First-principles data

| crystal | symmetry | system | functional | remark | result |
|---|---|---|---|---|---|
| zincblende gallium(III) arsenide | - | nitrogen substituting for arsenic neighboring hydrogen at an interstitial site (N_As–H_i), charge 0, spin 1/2, about C3v symmetry, nucleus: As with 4 Ga at 2.43 to 2.45 Å, 2.43 Å from the atom with the most spin, mean of 3 alike | HSE06 | - | C_Q(⁷⁵As) 6.36 MHz; EFG asymmetry parameter η 0.21; spin density integrated over the atom's Voronoi cell 0.050 electrons; s-orbital spin population in the atom's PAW sphere 0.003 electrons; p-projected spin magnetization within the atom's PAW sphere 0.018 electrons; d contribution to the site's PAW-sphere spin magnetisation 0.003 electrons |
| amorphous indium gallium zinc oxide with an atomic ratio of In:Ga:Zn = 1:4:1 | - | O atom (neighbours Ga at 1.83 Å (which has 4 O), Zn at 1.98 Å (5 O), In at 2.12 Å (5 O); 3.23 Å from the defect) at an O vacancy holding one H (charge 0; as H on metal; the missing O was bonded to 1 In, 1 Ga and 1 Zn; nearest metals In at 1.9 Å, Ga at 1.9 Å, Zn at 2.3 Å, Ga at 3.5 Å and Ga at 3.7 Å) | r²SCAN | not checked against measurements; a learned potential made the glass; it may ionize in a larger cell; this form is never the stable one in HSE06 | isotropic hyperfine interaction constant of the ¹⁷O nucleus -62.9 MHz; ¹⁷O hyperfine tensor eigenvalue closest to zero -56.2 MHz; ¹⁷O hyperfine principal value (intermediate in magnitude) -56.5 MHz; principal ¹⁷O hyperfine coupling constant of largest magnitude -76.0 MHz |
| monoclinic zirconium oxide | - | hafnium substituting for zirconium neighboring silicon substituting for zirconium (Hf_Zr–Si_Zr), charge 0, C1 symmetry, atom: the defect's Si, with 4 O as neighbours | r²SCAN | the structure may be metastable in r2SCAN | Einstein frequency along the stiffest axis (all other atoms fixed) 634 cm-1; Einstein wavenumber along the intermediate principal axis (all other atoms fixed) 618 cm-1; single-atom vibrational frequency in the softest direction with all other atoms frozen 513 cm-1 |
| aqueous Si(OH)3-CH2F | - | before any attack on the bond shown by the dash | B3LYP-D4/C-PCM | - | d(Si–C) for the bond to the leaving group 1.875 angstrom |
| clean NiAl(110) slab | - | C atom (in a molecule with no bond to the surface; bonded to H, 2 C and Pt; one of 4 alike) of intact adsorbed Pt(MeCp)Me3, coverage 1.08 per nm² | r2SCAN+rVV10 | - | C–H bond length 1.08 angstrom; smallest bond length d(C–C) 1.42 angstrom; longest C-C bond distance 1.44 angstrom; C–Pt bond length 2.35 angstrom; height above the topmost non-hydrogen atom of the adsorbate-free surface 3.3 angstrom |
| baddeleyite-type hafnium dioxide | - | scandium substituting for hafnium neighboring titanium substituting for hafnium (Sc_Hf–Ti_Hf), charge 0, spin 1/2, about C1 symmetry, nucleus: Ti with 7 O at 1.82 to 2.36 Å, part of the defect, 4.23 Å from the atom with the most spin | DD-PBE0 on HSE06 geometries | transition-metal guests' couplings missed their lab check; a lower, rearranged state exists | ⁴⁷Ti Fermi contact term a_iso -0.02 MHz; axial component of the ⁴⁷Ti hyperfine tensor, (A∥ − a_iso)/2 -0.04 MHz |
| interstitially dissolved F in the subsurface region of RhAl(110) terminated by Al and Rh | - | the most weakly bound atom of an adsorbed layer of 10.6 F atoms/nm² (8 per cell), with the others left on the surface, most stable site 2.15 to 4.3 Å deep | RPBE on rescaled rev-vdW-DF2 geometries | the same calculation in rev-vdW-DF2 missed its lab check on pure metals; the layer reconstructs the surface, and other reconstructions may be lower; metastable, as a structure with a displaced host atom lies over 1 eV lower; reference state: metastable, as a structure with another adatom moved lies lower | energy difference ΔE with respect to F at the surface adsorption site 4.07 eV |
| amorphous In-Zn oxide (In:Zn = 5:1) | - | O atom (bonded to 3 In; 2.95 Å from the defect) at interstitial H (charge -1; as H on metal; nearest metals In at 1.9 Å, In at 1.9 Å, In at 2.3 Å, In at 3.0 Å and Zn at 3.6 Å) | LAK on r2SCAN geometries | such values missed their lab check; a learned potential made the glass; usually not the lowest form at this charge | ¹⁷O quadrupole coupling constant (C_Q) 4.13 MHz |
| dissociation step *RhCl(PF3)2 → *RhCl(PF3) + *PF3 on Si/Rh(211) with 4.5 Si atoms per nm² already on the surface | - | 1.78 nm² cell | harmonic transition-state theory on rev-vdW-DF2 | this method missed its lab check on clean surfaces' barriers; no saddle, as the path falls straight to the products; may be too fast, as any rise to the separated fragments isn't counted; further bonds break past the saddle | log10 γ at 300 °C, γ = reaction probability per gas-surface collision 0.0 |
| a single Ni adatom on bare ZrN(100) | - | - | RPBE | the same calculation in r2SCAN+rVV10 missed its lab check on metal adatoms; the program warned about an electronic state | adsorption energy relative to the free atom (negative = bound) -2.761 eV |
| a 6-layer stack of WSe2 in AbA BcB AbA BcB CaC BcB stacking | - | sites lettered from the bottom, anions in capitals | HSE06 on r2SCAN+rVV10 geometries | not checked against measurements | fraction of the VBM state localized on layer 6 from the bottom 8 %; conduction band minimum at 0.56 of the way along Γ–K relative to the top vacuum level -3.620 eV; layer-projected weight of the conduction band minimum (CBM) on layer 1 from the bottom 8 %; layer-projected weight of the conduction band minimum (CBM) on layer 2 from the bottom 21 %; layer-projected weight of the conduction band minimum (CBM) on layer 3 from the bottom 36 %; layer-projected weight of the conduction band minimum (CBM) on layer 4 from the bottom 23 % |
| strontium-doped Hf0.5Zr0.5O2 in the polar Pca2_1 phase, Sr on 3.12% of cation sites with compensating V_O on 1.56% of O sites | - | (001) film at -2% biaxial strain, one quasi-random Zr16Hf15SrO63 cell, uniform polarization reversal through the tetragonal structure | PBEsol | not checked against measurements | switching barrier E_b 52.0 meV per formula unit; energy of the switched state relative to the initial state, with the dopant sites unchanged 32.1 meV per formula unit; spontaneous polarization P_s (half the switched charge along c) 53.8 μC cm⁻² |
| glassy TiSi2O6 | - | reaction Si-O + NH3 → Si-NH2 + H-O of one molecule with one Si-O bond, at one 1.61 Å bond picked for a low product, with the attacked Si bonded to 4 O, and the leaving O to 1 Si and 1 Ti at an angle of 159° to the bond | r2SCAN+rVV10 | this method missed its lab check on reaction energies; a learned potential made the glass; other bonds change too; the search is unsure in glasses with a metal; includes a lasting rearrangement of the glass | E(product) − E(empty glass) − E(free molecule) -0.82 eV |
| anatase TiO2 supercell of 16 formula units with 1 Ti replaced by Zn and 2 H added interstitially | - | lowest arrangement found, stress-free, space group P1 | r2SCAN+rVV10 | not checked against measurements | average length of the bonds to titanium 1.945 angstrom; effective coordination number (ECoN) of Ti 5.9; average length of the bonds to zinc 2.031 angstrom; effective coordination number (ECoN) of Zn 5.7; average length of the bonds to hydrogen 0.978 angstrom; effective coordination number (ECoN) of H 1 |
| zinc-blende SiGe | F-43m | Mn on Si's site, an ordered alloy, charge -2, spin 5/2, about Td symmetry, nucleus: Si with 4 Ge at 2.39 to 2.40 Å, 7.88 Å from the atom with the most spin, mean of 12 alike | HSE06 | the isotropic part lacks core polarization | smallest-magnitude principal value of the ²⁹Si hyperfine tensor -0.40 MHz; median-magnitude eigenvalue of A(²⁹Si) -0.43 MHz; ²⁹Si A-tensor eigenvalue of greatest magnitude -0.72 MHz |
| Si(NHSiH3)2(NH2)-NHSiH3 + 2 HF reaction in water (Si–N cleavage, silicon nitride cluster model) | - | 3 further explicit waters, etchant at 1 mol/L, its parts already together, associative path | PBE0-D3(BJ)/SMD//B3LYP-D4 | this method missed its lab check; ωB97M-V's Si-N barriers are far below those from measured etch rates | maximum Gibbs energy rise from the reactants or any minimum to a later transition state at 25 °C 42.8 kJ mol⁻¹; per-bond log10 TST rate (rate in s⁻¹) for 1 M preassociated etchant at T = 25 °C 5.3 |